Simulation summary

According to HSE, a phosphorus interstitial defect (P_i) in MgZnSe2 (P-4m2, #115) (an ordered alloy) (remark: the guest may have taken a host atom's site) has a r_min(P–Se), charge state q = +3 of 2.27 Å.